When an O atom (bonded to 1 In and 3 Zn; 3.62 Å from the defect) at an O vacancy holding two H (charge 0; as two H on metals; the missing O was bonded to 2 In and 2 Zn; nearest metals In at 2.0 Å, Zn at 2.0 Å, Zn at 2.2 Å, In at 2.7 Å and Ga at 3.3 Å) in amorphous InGaZnO4 (cooled at 3 K/ps) is calculated with DFT-r2SCAN (remark: such values missed their lab check; a learned potential made the glass), the ¹⁷O C_Q is 1.33 MHz and the η_Q is 0.75.

When an O atom (bonded to 4 Zn; 2.89 Å from the defect) at an O vacancy holding two H (charge 0; as two H on metals; the missing O was bonded to 1 Ga and 3 Zn; nearest metals Zn at 1.9 Å, Zn at 2.0 Å, Zn at 2.5 Å, Ga at 3.2 Å and Zn at 3.3 Å) in amorphous In-Ga-Zn oxide (In:Ga:Zn = 2:1:3) is calculated with HSE06 on r2SCAN geometries (remark: such values missed their lab check; a learned potential made the glass), the ¹⁷O C_Q is 3.00 MHz.

We ran LAK on r2SCAN geometries on an O atom (bonded to 1 In and 2 Ga; 3.85 Å from the defect) at an O vacancy (charge +2; the missing O was bonded to 2 Ga and 1 Zn; nearest metals Ga at 2.3 Å, Zn at 2.4 Å, Ga at 2.6 Å, Ga at 3.5 Å and Ga at 3.6 Å) in amorphous In-Ga-Zn oxide (In:Ga:Zn = 1:4:1) (remark: such values missed their lab check; a learned potential made the glass) and found that its ¹⁷O C_Q is 5.69 MHz.

We ran LAK on r2SCAN geometries on an O atom (bonded to 1 In and 2 Ga at 1.79 to 2.18 Å) in amorphous In-Ga-O with In:Ga = 1:1 (pristine structure from quench run 5) (remark: such values missed their lab check; a learned potential made the glass) and found that its ¹⁷O C_Q is 4.72 MHz.

When an O atom (neighbours Zn at 1.94 Å (which has 4 O), Zn at 1.96 Å (3 O), In at 2.26 Å (5 O), In at 2.32 Å (6 O); 2.61 Å from the defect) at an O vacancy holding one H (charge +1; as H on metal; the missing O was bonded to 4 Zn; nearest metals Zn at 1.9 Å, Zn at 1.9 Å, Zn at 2.0 Å, Zn at 2.5 Å and Zn at 3.5 Å) in amorphous In-Zn oxide (In:Zn = 1:2) is calculated with DFT-r2SCAN (remark: such values missed their lab check; a learned potential made the glass), the ¹⁷O C_Q is -1.57 MHz and the η_Q is 0.45.

We ran HSE06 on r2SCAN geometries on an O atom (bonded to 1 In and 3 Zn; 2.79 Å from the defect) at an O vacancy with one H 2.2 Å away (charge -1; as H on metal; the missing O was bonded to 1 In and 3 Zn; the metals nearest to the vacant site are Zn at 1.5 Å, In at 1.9 Å, Zn at 2.4 Å, Zn at 2.5 Å and Zn at 3.7 Å) in amorphous InGaZnO_x (In/Ga/Zn molar ratio 2/1/2) (remark: such values missed their lab check; a learned potential made the glass; metals trap two of the electrons, and in HSE06 such forms are almost never as stable as charge +1) and found that its ¹⁷O C_Q is 4.61 MHz.

We ran HSE06 on r2SCAN geometries on an O atom (bonded to 1 In and 3 Zn; 3.17 Å from the defect) at an O vacancy (charge 0; the missing O was bonded to 1 In and 3 Zn; nearest metals In at 1.9 Å, Zn at 2.0 Å, Zn at 2.3 Å, Zn at 2.4 Å and In at 2.9 Å) in amorphous In-Zn-O with In:Zn = 1:1 (remark: such values missed their lab check; a learned potential made the glass; it may ionize in a larger cell) and found that its ¹⁷O C_Q is -1.78 MHz.

When an O atom (bonded to 1 In and 2 Ga at 1.84 to 2.26 Å) in amorphous In-Ga oxide (In:Ga = 2:1) (defect-free, quenched sample 5) is calculated with LAK on r2SCAN geometries (remark: such values missed their lab check; a learned potential made the glass), the ¹⁷O C_Q is 3.91 MHz.

We ran DFT-r2SCAN on an O atom (bonded to 4 In; 2.92 Å from the defect) at interstitial H (charge -1; as H on metal; nearest metals In at 1.8 Å, In at 2.0 Å, In at 3.1 Å, In at 3.2 Å and In at 3.2 Å) in amorphous-phase In2O3 (remark: such values missed their lab check; a learned potential made the glass; usually not the lowest form at this charge) and found that its ¹⁷O C_Q is 1.83 MHz and its η_Q is 0.46.

When an O atom (bonded to 1 Ga and 3 Zn; 3.19 Å from the defect) at an O vacancy (charge 0; the missing O was bonded to 1 Ga and 3 Zn; nearest metals Zn at 1.4 Å, Zn at 1.8 Å, Zn at 1.9 Å, Ga at 3.0 Å and Zn at 3.4 Å) in amorphous Ga-Zn-O with Ga:Zn = 1:5 is calculated with DFT-r2SCAN (remark: such values missed their lab check; a learned potential made the glass; includes a lasting rearrangement of the glass), the ¹⁷O C_Q is 2.11 MHz and the η_Q is 0.38.

We ran LAK on r2SCAN geometries on an O atom (bonded to 3 Ga at 1.87 to 1.92 Å) (the lower in coupling of 2 such) in amorphous Ga-Zn oxide (Ga:Zn = 5:1) (defect-free, quenched sample 5) (remark: such values missed their lab check; a learned potential made the glass) and found that its ¹⁷O C_Q is 4.97 MHz.

When an O atom (bonded to 4 Zn at 1.89 to 2.03 Å) in amorphous Ga-Zn-O with Ga:Zn = 1:1 (pristine structure from quench run 3) is calculated with LAK on r2SCAN geometries (remark: such values missed their lab check; a learned potential made the glass), the ¹⁷O C_Q is -1.29 MHz.

When an O atom (bonded to 3 In; 2.78 Å from the defect) at interstitial H (charge -1; as a hydroxyl; nearest metals In at 2.6 Å, In at 2.6 Å, In at 2.7 Å, Ga at 3.1 Å and In at 3.1 Å) in amorphous In-Ga-Zn oxide (In:Ga:Zn = 4:1:1) is calculated with DFT-r2SCAN (remark: such values missed their lab check; a learned potential made the glass; metals trap two of the electrons, and in HSE06 such forms are almost never as stable as charge +1; includes a lasting rearrangement of the glass), the ¹⁷O C_Q is 4.68 MHz and the η_Q is 0.31.

When an O atom (bonded to 2 In and 2 Ga; 2.70 Å from the defect) at an O vacancy with one H 2.6 Å away (charge -1; as H on metal; the missing O was bonded to 3 In; the metals nearest to the vacant site are In at 1.5 Å, In at 2.0 Å, In at 2.3 Å, Ga at 3.1 Å and Zn at 3.2 Å) in amorphous InGaZnO_x (In/Ga/Zn molar ratio 2/3/1) is calculated with HSE06 on r2SCAN geometries (remark: such values missed their lab check; a learned potential made the glass; metals trap two of the electrons, and in HSE06 such forms are almost never as stable as charge +1), the ¹⁷O C_Q is 4.48 MHz.

We ran HSE06 on r2SCAN geometries on an O atom (bonded to 4 In; 3.29 Å from the defect) at an O vacancy (charge 0; the missing O was bonded to 4 In; nearest metals In at 1.5 Å, In at 2.2 Å, In at 2.2 Å, In at 2.5 Å and In at 3.7 Å) in amorphous In-Ga oxide (In:Ga = 3:1) (remark: such values missed their lab check; a learned potential made the glass) and found that its ¹⁷O C_Q is -2.22 MHz.

When an O atom (bonded to 3 In; 3.68 Å from the defect) at interstitial H (charge +1; as a hydroxyl; nearest metals Zn at 2.3 Å, In at 2.6 Å, In at 2.7 Å, In at 2.8 Å and In at 3.0 Å) in amorphous In-Zn-O with In:Zn = 2:1 is calculated with HSE06 on r2SCAN geometries (remark: such values missed their lab check; a learned potential made the glass), the ¹⁷O C_Q is 3.75 MHz.